Nb2Sn2Te3S3Se2 in Cm was studied in MVS, where its average DOS within approximately ±0.4 eV of the Fermi level equals 0.384 states/eV per atom.
Within GFN1-xTB (tight binding), sulfur-site antimony in Mo3NbSSe7 in P3m1 (site fraction 1/4) is found to have an average DOS within approximately ±0.4 eV of the Fermi level of 0.429 states/eV per atom.
Neutral antisite iridium on the germanium sublattice (4-fold site) in RhIr4La2Ge3 in P-4m2 (30-atom simulation cell) was studied in r2SCAN, where its average DOS within approximately ±0.4 eV of the Fermi level equals 0.592 states/eV per atom.
Nickel-site cobalt in nickel aluminum oxide in Fd-3m (with 12.5% cobalt) was studied in PBEsol (remark: doubtful: the cells may differ in a second way, such as a distortion that only some of them made, so their differences needn't come from the stated change), where its average DOS within approximately ±0.4 eV of the Fermi level equals 0.429 states/eV per atom.
Within optB88-vdW, Zr2HfSc in Pnma is found to have an average DOS within approximately ±0.4 eV of the Fermi level of 1.044 states/eV per atom.
A neutral hydrogen interstitial defect in PtHf10Sb5 in C2 (32-atom simulation cell) was studied in HISS, where its average DOS within approximately ±0.4 eV of the Fermi level equals 0.409 states/eV per atom.
GaIn3MgBa in P3m1 was studied in PBEsol, where its average DOS within approximately ±0.4 eV of the Fermi level equals 0.501 states/eV per atom and its BaMgGa4–BaMgIn4 mixing energy (P6/mmm endmembers as reference) equals 15.89 meV/atom.
Pb substituting for Sb (site 1 of 2) in Sc8SnSb5 in I-4 (1 in 10) was studied in HSE06, where its average DOS within approximately ±0.4 eV of the Fermi level equals 0.779 states/eV per atom.
Zirconium-site sodium in Au6TiZr in C2/m (site fraction 1/4) was studied in r2SCAN+SOC, where its average DOS within approximately ±0.4 eV of the Fermi level equals 0.572 states/eV per atom.
Neutral antisite titanium on the palladium sublattice (site 3 of 3) in Pd3Ti2Te8Se2 in P3m1 (45-atom simulation cell) was studied in rVV10, where its average DOS within approximately ±0.4 eV of the Fermi level equals 0.645 states/eV per atom.
Within PBEsol, cobalt-site ruthenium (site 2 of 10) in CuNiCo10 in P3m1 (with 3.33% ruthenium) is found to have an average DOS within approximately ±0.4 eV of the Fermi level of 1.016 states/eV per atom, a near-E_F spin polarization of -39.93 %, a total spin magnetic moment of the cell of 46.89 Bohr magnetons and a maximum site-projected spin moment of 1.678 Bohr magnetons.
Neutral antisite gold on the nickel sublattice in AuNi4Sc in F-43m (24-atom simulation cell) was studied in OFR2, where its average DOS within approximately ±0.4 eV of the Fermi level equals 0.962 states/eV per atom.
Within LDA, Co5Rh3Ir2 in P3m1 is found to have an average DOS within approximately ±0.4 eV of the Fermi level of 1.256 states/eV per atom, a near-E_F spin polarization of -2.04 % and a maximum site-projected spin moment of 1.609 Bohr magnetons.
Al3PdCo2 in P4/mmm was studied in SCAN, where its average DOS within approximately ±0.4 eV of the Fermi level equals 0.370 states/eV per atom.
Within LDA, a neutral nitrogen vacancy in indium(III) nitride in I4/mmm (-2.4% biaxial strain in the (001) plane, 32-atom supercell) is found to have an average DOS within approximately ±0.4 eV of the Fermi level of 0.126 states/eV per atom.
Within BEEF-vdW, Sb substituting for Ta in AlB2-type TaB2 in P6/mmm (4.17% Sb) is found to have an average DOS within approximately ±0.4 eV of the Fermi level of 0.317 states/eV per atom.
CsFe2P2 in I4/mmm was studied in HISS, where its average DOS within approximately ±0.4 eV of the Fermi level equals 0.451 states/eV per atom.
Within BEEF-vdW, Zn2Ti2InSc3N2 in Fmmm is found to have an average DOS within approximately ±0.4 eV of the Fermi level of 0.707 states/eV per atom.
Niobium-site indium in anti-NiAs-type niobium mononitride (site fraction 1/18) was studied in mBEEF, where its average DOS within approximately ±0.4 eV of the Fermi level equals 0.262 states/eV per atom.
Within PBEsol, indium-site cadmium in InPd4Mn3 in I4/mmm (site fraction 1/4) is found to have an average DOS within approximately ±0.4 eV of the Fermi level of 0.402 states/eV per atom, a near-E_F spin polarization of 2.13 %, a total spin magnetic moment of the cell of 0.360 Bohr magnetons and a maximum site-projected spin moment of 3.969 Bohr magnetons.
Within PBEsol, a neutral lithium vacancy in IrLi6KO6 in R-3m (28-atom simulation cell) is found to have an average DOS within approximately ±0.4 eV of the Fermi level of 0.266 states/eV per atom, a near-E_F spin polarization of -63.40 %, a total spin magnetic moment of the cell of 5 Bohr magnetons and a maximum site-projected spin moment of 1.151 Bohr magnetons.
Within PBEsol, nitrogen-site carbon (site 4 of 4) in Mo7TiN8 in P-6m2 (with 12.5% carbon) is found to have an average DOS within approximately ±0.4 eV of the Fermi level of 0.442 states/eV per atom.
Within rVV10, Zr2Pt3S5Se5 in P3m1 is found to have an average DOS within approximately ±0.4 eV of the Fermi level of 0.162 states/eV per atom.
Ni7Sc3P4 in C2/m was studied in PBEsol, where its average DOS within approximately ±0.4 eV of the Fermi level equals 0.603 states/eV per atom.